Calculated properties

Fe-Co-Pd compound Fe3Co8Pd (space group P2/m), +2% biaxial strain in the (010) plane by PET-OMat-S (machine-learned potential) → average volume per atom 11.6 Å³/atom